DFT results

Calculations on the isolated neutral F–Lu diatomic system (lowest electronic state found, unrestricted calculation) with scalar-relativistic LDA (remark: unlike r2SCAN's) yield a number of unpaired electrons (nα − nβ) at r = 0.45 Å of 2, a number of unpaired electrons (nα − nβ) at r = 0.5 Å of 2, a number of unpaired electrons (nα − nβ) at r = 0.6 Å of 2 and a number of unpaired electrons (nα − nβ) at r = 0.7 Å of 2.
With scalar-relativistic Hartree-Fock, we obtain for the isolated neutral Kr–Sb diatomic system (lowest electronic state found, unrestricted calculation) (remark: unlike r2SCAN's) a number of unpaired electrons (nα − nβ) at r = 0.5 Å of 3.
Calculations on the isolated neutral B–Br diatomic system (lowest electronic state found, unrestricted calculation) with scalar-relativistic r²SCAN yield a number of unpaired electrons (nα − nβ) at r = 0.125 Å of 2, a number of unpaired electrons (nα − nβ) at r = 0.15 Å of 2, a number of unpaired electrons (nα − nβ) at r = 0.2 Å of 2, a number of unpaired electrons (nα − nβ) at r = 0.25 Å of 2, a number of unpaired electrons (nα − nβ) at r = 0.3 Å of 2 and a number of unpaired electrons (nα − nβ) at r = 0.35 Å of 2.
With scalar-relativistic MP2, we obtain for an isolated pair of neutral Cu and In atoms (lowest electronic state found, spin-unrestricted) (remark: unlike r2SCAN's) a number of unpaired electrons (nα − nβ) at r = 1.5 Å of 0.00.
Calculations on the isolated neutral Y–I diatomic system (lowest electronic state found, unrestricted calculation) with scalar-relativistic PBE0 (remark: unlike r2SCAN's) yield a number of unpaired electrons (nα − nβ) at r = 1.5 Å of 2 and a number of unpaired electrons (nα − nβ) at r = 1.6 Å of 0.00.
With scalar-relativistic r²SCAN, we obtain for the isolated neutral H–Te diatomic system (lowest electronic state found, unrestricted calculation) a number of unpaired electrons (nα − nβ) at r = 0.25 Å of 1, a number of unpaired electrons (nα − nβ) at r = 0.3 Å of 1, a number of unpaired electrons (nα − nβ) at r = 0.35 Å of 1, a number of unpaired electrons (nα − nβ) at r = 0.4 Å of 1, a number of unpaired electrons (nα − nβ) at r = 0.45 Å of 1 and a number of unpaired electrons (nα − nβ) at r = 0.5 Å of 1.
With scalar-relativistic CCSD(T), we obtain for the isolated neutral Al–S diatomic system (lowest electronic state found, unrestricted calculation) (remark: unlike r2SCAN's) a number of unpaired electrons (nα − nβ) at r = 0.3 Å of 3.
With scalar-relativistic r²SCAN, we obtain for an isolated pair of neutral Na and Mg atoms (lowest electronic state found, spin-unrestricted) a number of unpaired electrons (nα − nβ) at r = 0.1 Å of 3, a number of unpaired electrons (nα − nβ) at r = 0.125 Å of 1, a number of unpaired electrons (nα − nβ) at r = 0.15 Å of 1, a number of unpaired electrons (nα − nβ) at r = 0.2 Å of 1, a number of unpaired electrons (nα − nβ) at r = 0.25 Å of 1 and a number of unpaired electrons (nα − nβ) at r = 0.3 Å of 1.
Calculations on the isolated neutral Li–In diatomic system (lowest electronic state found, unrestricted calculation) with scalar-relativistic r²SCAN yield a number of unpaired electrons (nα − nβ) at r = 1.4 Å of 2, a number of unpaired electrons (nα − nβ) at r = 1.5 Å of 2, a number of unpaired electrons (nα − nβ) at r = 1.6 Å of 2, a number of unpaired electrons (nα − nβ) at r = 1.8 Å of 2, a number of unpaired electrons (nα − nβ) at r = 2 Å of 2 and a number of unpaired electrons (nα − nβ) at r = 2.2 Å of 2.
With scalar-relativistic r²SCAN, we obtain for the isolated neutral Cr–Ni diatomic system (lowest electronic state found, unrestricted calculation) a number of unpaired electrons (nα − nβ) at r = 0.25 Å of 4, a number of unpaired electrons (nα − nβ) at r = 0.3 Å of 2, a number of unpaired electrons (nα − nβ) at r = 0.35 Å of 2, a number of unpaired electrons (nα − nβ) at r = 0.4 Å of 2, a number of unpaired electrons (nα − nβ) at r = 0.45 Å of 0.00 and a number of unpaired electrons (nα − nβ) at r = 0.5 Å of 0.00.
With scalar-relativistic r²SCAN, we obtain for an isolated pair of neutral I and Ta atoms (lowest electronic state found, spin-unrestricted) a number of unpaired electrons (nα − nβ) at r = 2.4 Å of 4.
With scalar-relativistic ωB97M-V, we obtain for the isolated neutral F–K diatomic system (lowest electronic state found, unrestricted calculation) (remark: unlike r2SCAN's) a number of unpaired electrons (nα − nβ) at r = 0.125 Å of 2, a number of unpaired electrons (nα − nβ) at r = 0.15 Å of 2, a number of unpaired electrons (nα − nβ) at r = 0.2 Å of 2, a number of unpaired electrons (nα − nβ) at r = 0.25 Å of 2, a number of unpaired electrons (nα − nβ) at r = 0.3 Å of 2 and a number of unpaired electrons (nα − nβ) at r = 0.35 Å of 2.
With scalar-relativistic LDA, we obtain for an isolated K⁰–K⁰ atom pair (lowest electronic state found, unrestricted calculation) (remark: unlike r2SCAN's) a number of unpaired electrons (nα − nβ) at r = 0.2 Å of 0.00 and a number of unpaired electrons (nα − nβ) at r = 0.25 Å of 0.00.
Calculations on the isolated neutral P–Sc diatomic system (lowest electronic state found, unrestricted calculation) with scalar-relativistic Hartree-Fock (remark: unlike r2SCAN's) yield a number of unpaired electrons (nα − nβ) at r = 0.25 Å of 4, a number of unpaired electrons (nα − nβ) at r = 0.3 Å of 4, a number of unpaired electrons (nα − nβ) at r = 0.7 Å of 6, a number of unpaired electrons (nα − nβ) at r = 1.6 Å of 2 and a number of unpaired electrons (nα − nβ) at r = 1.8 Å of 2.
Calculations on an isolated pair of neutral He and Zr atoms (lowest electronic state found, spin-unrestricted) with scalar-relativistic MP2 (remark: unlike r2SCAN's) yield a number of unpaired electrons (nα − nβ) at r = 0.2 Å of 4, a number of unpaired electrons (nα − nβ) at r = 0.6 Å of 2, a number of unpaired electrons (nα − nβ) at r = 1.1 Å of 2, a number of unpaired electrons (nα − nβ) at r = 1.2 Å of 2, a number of unpaired electrons (nα − nβ) at r = 1.3 Å of 2 and a number of unpaired electrons (nα − nβ) at r = 1.4 Å of 2.
With scalar-relativistic PBE0, we obtain for the isolated neutral Mg–Kr diatomic system (lowest electronic state found, unrestricted calculation) (remark: unlike r2SCAN's) a number of unpaired electrons (nα − nβ) at r = 0.7 Å of 0.00.